The etch step NF3(g) → 3 F (each on 1 Ga) + N (on 1 N), which frees N2 (NF3 breaking its N-F bond) on bare GaN(10-10) (0.99 nm² cell) was studied in r²SCAN+rVV10 (remark: not checked against measurements), where its E_ads of the reactant (negative if bound) equals -0.42 eV and its reaction energy from separated reactants to product equals -8.16 eV. Within DFT-r2SCAN, an O atom (bonded to 1 In, 2 Ga and 1 Zn; to 1 In, 1 Ga and 1 Zn without the defect; 3.26 Å from the defect) at interstitial H (charge -1; as a hydroxyl; nearest metals Ga at 2.4 Å, In at 2.7 Å, Ga at 2.7 Å, In at 2.9 Å and Ga at 3.2 Å) in amorphous InGaZnO4 (cooled at 3 K/ps) (remark: not checked against measurements; a learned potential made the glass; it may ionize in a larger cell; metals trap two of the electrons, and in HSE06 such forms are almost never as stable as charge +1; without the cell's charged background, about 0.2 eV higher per unit of positive charge; with the core hole its sign may differ) is found to have an initial-state O 1s core-level binding energy shift relative to the O average in the defect-free film of 0.16 eV and an O 1s binding energy shift in the initial-state approximation, relative to the same atom without the defect of 0.52 eV. Ge_{Zr} in monoclinic zirconium dioxide [No. 14] (net magnetization 0 μB (q = 0), 1 μB (q = -1)) was studied in HISS (remark: one charge is never the lowest (negative U); from an extrapolated curve; such barriers missed their lab check, and real ones can be far lower), where its classical electron capture barrier at charge 0 from the configuration coordinate diagram equals 0.07 eV and its Marcus barrier for conduction-band electron capture by the 0 charge state equals 0.04 eV. A Si atom (bonded to 3 H and N; Si-N 1.73 Å; one of 2 alike) of intact adsorbed trisilylamine on Mo(110), with half a layer of O in threefold hollows (2×1) (coverage 0.89 per nm²) was studied in PBEsol ΔSCF on r²SCAN+rVV10 geometries (remark: its lab check passed, but had no case like this; at best metastable, as a reacted form is lower), where its Fermi-referenced Si 2p3/2 XPS binding energy calibrated to a single measured peak equals 100.93 eV. XeF2 adsorbed on amorphous SiO2 with 4.1 Si-CH3 per nm² (coverage 0.69 per nm², intact) was studied in RPBE-D3//r²SCAN+rVV10 (remark: not checked against measurements; one small patch, and a learned potential made the glass; at best metastable, as a reacted form is lower in r2SCAN+rVV10), where its adsorption energy, defined as E(adsorbate/surface) − E(surface) − E(free adsorbate) equals -0.22 eV. Within RPBE + transition-state theory with r²SCAN vibrations, CaSi [Cmcm] (0.2 at.% excess Si) (remark: the same calculation in r2SCAN missed its lab check on diffusion in compounds; a lower path may exist) is found to have an E_a of Ca net-transport diffusivity (not tracer) at 300 °C, ∥ c of 0.81 eV, a log₁₀ of the c-axis Ca diffusivity for net mass transport (not the tracer diffusivity) in cm²/s at 100 °C of -16.9, a log₁₀ of the c-axis Ca diffusivity for net mass transport (not the tracer diffusivity) in cm²/s at 300 °C of -13.1 and a log₁₀ of the c-axis Ca diffusivity for net mass transport (not the tracer diffusivity) in cm²/s at 400 °C of -12.0. Se_Ge at the (111) extrinsic stacking fault in Ge (germanium) [No. 227] (in the q = 0 charge state) was studied in HSE06 on r²SCAN geometries (VASP) (remark: not checked against measurements; the reference site may not be converged), where its segregation energy at the site closest to the fault plane (negative = bound) equals -0.187 eV. Within ωB97M(2)//PBE0-D3(BJ), the gas-phase reaction As(NEt2)3 → AsH(NEt2)2 + EtN=CHMe (remark: not checked against measurements) is found to have a ΔH^‡(298 K), single step of 307.4 kJ mol⁻¹. an unsupported orthorhombic TiO2(001) film (α-PbO2 type, Pbcn, 2 cation layers) (Miller indices referred to a 4.5 × 5.5 × 4.9 Å cell, clean surface) was studied in LDA on r²SCAN+rVV10 geometries (remark: not checked against measurements; these methods wrongly put other TiO2 phases below rutile), where its energy of the parent bulk crystal relative to bulk rutile (P42/mnm) equals -28.2 meV per cation. the gas-phase dissociative electron attachment e⁻ + InMeI → InMe⁻ + I was studied in B2GP-PLYP-D3(BJ)//ωB97X-D3(BJ) (remark: not checked against measurements), where its thermodynamic threshold (T = 0 K) equals 1.59 eV. Within binary-encounter-Bethe (BEB) theory on Hartree-Fock orbitals with an ωB97M-V threshold, gaseous RuCl4 (name: ruthenium tetrachloride) (remark: not checked against measurements; Hartree-Fock's electronic state may differ from DFT's; a ground state's spin is unsure) is found to have an electron-impact ionization rate constant (Maxwellian EEDF, T_e = 2 eV) of 3e-16 m³/s, an electron-impact ionization rate constant (Maxwellian EEDF, T_e = 3 eV) of 2.7e-15 m³/s, an electron-impact ionization rate constant (Maxwellian EEDF, T_e = 5 eV) of 1.9e-14 m³/s and an electron-impact ionization rate constant (Maxwellian EEDF, T_e = 10 eV) of 1.1e-13 m³/s. Within ωB97M-V without VV10//ωB97X-D3(BJ), gaseous CoCl2(PMe3) (name: dichloro(trimethylphosphine)cobalt) (remark: not checked against measurements) is found to have an average static electronic dipole polarizability of 17.8 Å3. As_{Ga} in GaP (gallium phosphide) (+2 charge state, 1 × 10²⁰ defects per cm³, excluding phonon scattering by free carriers) was studied in HSE06 (partly with r²SCAN force constants) + T-matrix and Boltzmann transport (remark: the same calculation in r2SCAN missed its lab check on dopants that give free carriers; the defect's scattering is probably a little low), where its κ_ph at T = 200 K equals 134 W m-1 K-1, its κ_ph at T = 400 K equals 64.0 W m-1 K-1 and its κ_ph at T = 600 K equals 41.0 W m-1 K-1. A surface Al atom (bonded to 3 O, and to C of the adsorbate; 0.3 Å above the adsorbate-free surface's top heavy atom) beside reacted CF2 (split into CF (on Al and O) and F (on Al)) on clean α-Al2O3(0001) slab (surface coverage 0.73 nm⁻²) was studied in r²SCAN on r²SCAN+rVV10 geometries (remark: other products may be lower), where its Q_Bader of Al (ground state) equals 2.45 e and its Al Bader charge (core-hole state, incl. hole charge) equals 2.80 e. Within PBE0-D3(BJ), gaseous [BH2Br]2 is found to have an electric dipole moment of 1.42 D, an orbital energy of the HOMO of -8.30 eV, a calculated HOMO-LUMO separation of 6.91 eV, an E_ZPVE of 126.9 kJ mol⁻¹, a standard molar entropy S°_m(298 K) of 322 J/(mol K) and a strongest IR band position (harmonic) of 1640 cm⁻¹. Within transition-state theory with Eckart tunneling on r²SCAN-D4//ωB97X-D3(BJ), the gas-phase reaction Ru(C2H5)Cp(CO)2 + SiCl(OSiH3)3 → RuCpCl(CO)2 + Si(OSiH3)3(CH2CH3) (second reactant: a molecular model of a chloride; surface modeled: silica) (remark: not checked against measurements) is found to have a log10 rate constant (cm3 molecule-1 s-1, 100 °C, high-P limit) of -42.2, a log10 rate constant (cm3 molecule-1 s-1, 200 °C, high-P limit) of -37.1, a log10 rate constant (cm3 molecule-1 s-1, 300 °C, high-P limit) of -33.7 and a log10 rate constant (cm3 molecule-1 s-1, 400 °C, high-P limit) of -31.2. Within ωB97M-V//ωB97X-D3(BJ), the oxidative addition step Ir(acac)(CO)2 (g) + HI (g) → IrH(acac)I(CO)2 (g) (acac: acetylacetonate) (remark: this method missed its lab check on transition metals' reaction enthalpies; the path may end in a higher isomer of the product) is found to have a heat of reaction ΔH at 298 K of -79.8 kJ mol⁻¹, a reaction Gibbs energy Δ_rG at 100 °C and 1 bar of -22.2 kJ mol⁻¹, a reaction Gibbs energy Δ_rG at 200 °C and 1 bar of -6.1 kJ mol⁻¹, a reaction Gibbs energy Δ_rG at 300 °C and 1 bar of 10.1 kJ mol⁻¹ and a reaction Gibbs energy Δ_rG at 400 °C and 1 bar of 26.2 kJ mol⁻¹. the gas-phase reaction Ru(acac)3 → Ru(acac)2(CH3) + CH3C(O)CHCO (acac: acetylacetonate) was studied in optB88-vdW//PBE0-D3(BJ) (remark: not checked against measurements), where its ΔH_rxn at 298 K equals 230.4 kJ mol⁻¹. Lu2Au2In [No. 127] (crystal structure from r2SCAN) was studied in LAK + Boltzmann transport with a constant mean free path (remark: the same calculation in r2SCAN missed its lab check; so anisotropic that a polycrystal's value can lie far from the mean), where its Hall carrier concentration n_H at 295 K (from the magnitude of the mean R_H) equals 6.12 ×10²² cm⁻³ and its Hall-effect mobility at 295 K per nm of carrier mean free path equals 0.628 cm² V⁻¹ s⁻¹. a freestanding nanosheet of polar Pmn2_1-phase HfO2 with (100) faces and 8 cation layers (Miller indices referred to a 3.4 × 5.1 × 3.8 Å cell, clean surface) was studied in LDA on r²SCAN+rVV10 geometries (remark: not checked against measurements), where its γ_surf (mean of both faces) equals 2.06 J m⁻², its energy measured from that of the bulk P21/c monoclinic structure equals 726.4 meV per cation, its bulk energy of the parent phase with respect to monoclinic P21/c bulk equals 101.0 meV per cation and its size of the vacuum-level shift from one face to the other equals 0.01 eV. Within HSE06 ΔSCF on r²SCAN geometries, a Ga atom (with a share of the trapped electrons; neighbours O at 1.88, 1.89 and 1.99 Å; nearest metal In at 2.80 Å; 1.66 Å from the defect) at an O vacancy (charge 0; the missing O was bonded to 2 In, 1 Ga and 1 Zn; nearest metals Ga at 1.7 Å, In at 2.0 Å, In at 2.2 Å, Zn at 2.2 Å and Zn at 3.1 Å) in amorphous mixed oxide of indium, gallium and zinc in the atomic proportions 2:1:1 (remark: not checked against measurements; a learned potential made the glass; it may ionize in a larger cell) is found to have a Ga 2p BE shift vs. mean Ga BE of the defect-free film of -0.37 eV. Within optB88-vdW//rev-vdW-DF2, the reaction Ti(CH3)(NH3)Cl3* → Ti(CH3)(NH2)Cl3* + H* on N/Ti-terminated TiN(100) (remark: the same calculation in rev-vdW-DF2 missed its lab check) is found to have an activation energy (E_a) relative to the adsorbed reactant state of 1.45 eV. Within PBE0-D3(BJ)//ωB97X-D3(BJ), electron-impact ion-pair formation from gas-phase W(NH3) giving NH3⁺ + W⁻ (remark: not checked against measurements) is found to have a thermodynamic threshold (T = 0 K) of 10.02 eV. An O atom (bonded to 3 In and 1 Zn; 2.91 Å from the defect) at interstitial H (charge -1; as H on metal; nearest metals In at 1.8 Å, In at 2.1 Å, Zn at 2.3 Å, In at 3.2 Å and In at 3.3 Å) in amorphous mixed oxide of indium, gallium and zinc in the atomic proportions 5:1:3 was studied in DFT-r2SCAN (remark: such values missed their lab check; a learned potential made the glass; usually not the lowest form at this charge; includes a lasting rearrangement of the glass; the sign means little, as η is near 1), where its ¹⁷O quadrupole coupling constant (C_Q) equals 1.40 MHz and its EFG asymmetry parameter η equals 0.99. Within HSE06 ΔSCF on r²SCAN geometries, a Zn atom (with a share of the trapped electrons; neighbours O at 2.02, 2.03 and 2.10 Å; nearest metal Ga at 2.52 Å; 1.68 Å from the defect) at an O vacancy (charge 0; the missing O was bonded to 1 Ga and 2 Zn; nearest metals Ga at 1.6 Å, Zn at 1.7 Å, Zn at 2.4 Å, Zn at 2.8 Å and Zn at 2.8 Å) in amorphous Ga-Zn-O with Ga:Zn = 1:5 (remark: not checked against measurements; a learned potential made the glass) is found to have a Zn 2p BE shift vs. mean Zn BE of the defect-free film of -0.57 eV. Within DFT-r2SCAN, diffusion of the Si vacancy along the coincidence interface of tetragonal WSi2(110) with N-terminated TiN(111) (matched at 4:9 surface cells, rotated by 0.2°, TiN strained by 1.2% and 0.4%) (remark: this method missed its lab check; an idealized interface) is found to have a migration barrier along [-111] of 1.21 eV, an in-plane migration barrier perpendicular to [-111] of 1.21 eV, a lowest-direction migration energy relative to bulk of 0.53 eV and a migration barrier in the easiest direction minus the bulk's, plus the segregation energy of -0.74 eV. Sn_{Si} in β-silicon nitride was studied in DFT-r2SCAN, where its shortest Sn–N bond length, q = -2 equals 2.12 Å and its off-center displacement of Sn (charge state -2) equals 1.78 Å. Within HISS, Au_{i} in Si (silicon) (μ_tot(q = 0) = 1 μB, μ_tot(q = -1) = 0 μB, q = -1 in a metastable atomic configuration) (remark: one charge is never the lowest (negative U); such values missed their lab check) is found to have an emission bandwidth at 0 K for hole capture by a center of charge -1 of 0.04 eV. Within binary-encounter-Bethe (BEB) theory on Hartree-Fock orbitals with an ωB97M-V threshold, gaseous AlBr3(py) (name: tribromo(pyridine)aluminium) (remark: not checked against measurements) is found to have an electron-impact ionization rate constant (Maxwellian EEDF, T_e = 2 eV) of 7.5e-16 m³/s, an electron-impact ionization rate constant (Maxwellian EEDF, T_e = 3 eV) of 6.2e-15 m³/s, an electron-impact ionization rate constant (Maxwellian EEDF, T_e = 5 eV) of 3.9e-14 m³/s and an electron-impact ionization rate constant (Maxwellian EEDF, T_e = 10 eV) of 1.9e-13 m³/s. Within ωB97M-V//PBE0-D3(BJ), the gas-phase reaction BiH2(NMe2) → BiH3 + MeN=CH2 (remark: not checked against measurements) is found to have a heat of reaction at 298 K (ΔH, negative if exothermic) of 62.8 kJ mol⁻¹, a reaction free energy at 298 K and 1 bar of 19 kJ mol⁻¹, a reaction free energy at 500 K and 1 bar of -11 kJ mol⁻¹ and a reaction free energy at 700 K and 1 bar of -40 kJ mol⁻¹. Within rev-vdW-DF2, the reaction Co(acac)2* → Co(CH3C(O)CHC(CH2)O)(acac)* + H* on Si-terminated CoSi2(111) (acac: acetylacetonate) (remark: this method missed its lab check) is found to have an activation energy (E_a) relative to the adsorbed reactant state of 0.48 eV and an energy of the activated complex relative to the reactant in the gas phase of -1.50 eV. polar orthorhombic (Pca21) HfO2 with Y on 6.25% of the cation sites, compensating vacancies on 1.56% of the O sites and uncompensated vacancies on 3.12% of the O sites (stress-free, one quasi-random Hf30Y2O61 cell, uniform polarization reversal with oxygen crossing the cation planes, through Pbcm) was studied in DFT (LDA) (remark: the same calculation in r2SCAN+rVV10 missed its lab check; an electronic state is unsure; real films switch at far lower fields), where its theoretical intrinsic coercivity from the steepest slope of the polarization-reversal path, forward equals 17.7 MV/cm and its E_c,int from the path's maximum slope, backward direction equals 16.2 MV/cm.